We ran DFT-PBEsol on a (1 1 0)-oriented tetragonal CoNi2Cu2Al5 surface (P4mm) (8.2 Å film) and found that its electron work function is 4.73 eV.

When a (0 0 1)-oriented orthorhombic Ti2MoGe6 surface (C222) (6.7 Å film) is calculated with DFT-HSE06, the density of electronic states g(E) within roughly 0.2 eV on either side of the Fermi level is 0.574 states/eV per atom.

We ran OFR2 on HfTiPd4Al2 (P-6m2) and found that its density of electronic states g(E) within roughly 0.4 eV on either side of the Fermi level is 0.588 states/eV per atom.

We ran optPBE-vdW on a (0 1 0)-oriented orthorhombic Ti2VSi2Ge surface (Cmmm) (12.8 Å film) and found that its electron work function is 4.02 eV.